DFT results

With r2SCAN meta-GGA, we obtain for a neutral Ti-on-Hf antisite in HfTiZn2 (P4/mmm) (32-atom cell) a mean outward relaxation of the nearest neighbours around the defect of -0.029 Å and a largest host-atom relaxation distance of 0.039 Å.

Calculations on Cr substituting for Ni in L12 MnNi3 (Pm-3m) (1 in 24) with DFT (PBEsol) (remark: doubtful) yield a DOS near EF (about ±0.4 eV) of 1.069 states/eV per atom, a degree of spin polarisation around EF of 14.32 %, a total magnetic moment per cell of 32.69 μ_B and a maximum spin magnetic moment on a single atom of 3.042 μ_B.